DFT results

Formula & Symmetry & Case & Theory & Remark & Result \\
\hline
Ga$_4$AlAsBi$_4$ & R3m & - & r2SCAN & - & volume 30.2 Å³ per atom \\
SrCd2PtPb & I4mm & - & LDA & doubtful: it includes the strain energy of another functional's geometry & formation energy -0.38 eV per atom \\
ordered Sr$_{0.2}$Ca$_{0.8}$O & C2/m & (001) in-plane biaxial strain of -0.8% & PBEsol & - & energy relative to the unstrained cell 1.350 meV/atom; mean in-plane stress, positive in tension -1.931 GPa \\
BaCaAu4Si4 & Cmmm & - & TM & - & formation energy -0.46 eV per atom \\
AuB & I4/mmm & - & HSE06 & - & theoretical band gap 0.00 eV \\
Li3CeBi2 & P-3m1 & - & r2SCAN & - & lowest optical phonon at the zone centre (negative if imaginary) 64.11 cm⁻¹ \\
palladium(II,IV) fluoride & R$\bar{3}$c & +1.8% shear deformation between [1$\bar{1}$00] and [11$\bar{2}$0] & r2SCAN & - & mean distance to the nearest neighbour 2.005 Å; shortest distance from Pd to its first shell of neighbours 2.002 Å; longest distance from Pd to its first shell of neighbours 2.011 Å \\
lutetium monosilicide & Cmcm & - & WC & doubtful & mean Fermi velocity 4.989 10⁵ m/s \\
HfZrTi2S8 & P3m1 & -3% uniaxial strain along [11-20] & HISS & - & theoretical smallest direct gap 1.503 eV \\
GaAl2As2Bi & Cm & on the lattice of GaAl2As2Sb & GW (G0W0@HSE06) & - & theoretical smallest direct gap 1.402 eV \\
Ga3AlP2Sb2 & Cmm2 & - & PBEsol & - & transverse speed of sound in a polycrystal 2.869 km/s; elastic Debye temperature 328.0 K \\
Pb$_2$ZrSnO$_7$ & C2 & - & MACE-MPA-0 (machine-learned potential) & - & formation energy -1.68 eV per atom \\
ZnHg$_3$CdS$_5$ & R3m & under an applied pressure of 2 GPa & r2SCAN & - & change in volume -3.011 % \\
Al$_4$P$_2$AsSb & R3m & - & r²SCAN+D3(BJ) & - & mean electron effective mass 0.34 electron masses \\
NaLaIn2Cl6 & R3 & - & r2SCAN & - & volume 31.7 Å³ per atom \\
Mg2CdO3 & P-3m1 & - & r2SCAN & doubtful & lattice thermal conductivity along the c axis at 300 K 8.186 W/(m K) \\
Ni$_3$MnS$_4$ & P$\bar{4}$3m & (110) in-plane biaxial strain of -2.25% & LDA & - & density of states within about 0.2 eV of the Fermi level 0.526 states/eV per atom \\
AlMnMg & Pmmm & - & PBEsol+DMFT & - & largest lasting moment of a d shell in the paramagnet 2.361 μB; largest instantaneous moment of a d shell 2.812 μB \\
EuMg$_2$As$_2$ & P$\bar{3}$m1 & (0001) in-plane biaxial strain of -0.5% & r2SCAN & - & net magnetic moment 1.40 μB per atom \\
Ni$_2$LaB$_2$ & C2/c & - & r2SCAN & - & mean distance from the La site to its 18 nearest neighbours 3.092 Å \\
Zn$_2$GeSiSbAs$_3$ & P1 & - & PBEsol & - & formation energy -0.09 eV per atom \\
AuRb$_2$Cs$_3$Sb$_2$ & R$\bar{3}$m & - & PBEsol & without LO-TO splitting & highest zone-center phonon frequency 165 cm⁻¹ \\
LaAuSi & I-4m2 & - & r2SCAN & - & resistivity at 300 K 81.0 μΩ cm \\
AlB$_3$N$_4$ & P$\bar{4}$m2 & (001) biaxial strain, ε$_∥$ = +3.6%, ε$_⊥$ = 0 & B1WC & - & theoretical band gap 4.45 eV \\